First-principles data

scheelite-type SrZnF4 by DFT-r2SCAN → magnetic moment per atom 0.00 μB per atom
α-cristobalite silicon(IV) oxide by DFT-r2SCAN → magnetic moment per atom 0.00 μB per atom
Zr2CBi [P6_3/mmc] by DFT-r2SCAN → magnetic moment per atom 0.00 μB per atom
Cs2Zn10P3I13 [Cm] by r2SCAN+rVV10 → magnetic moment per atom 0.00 μB per atom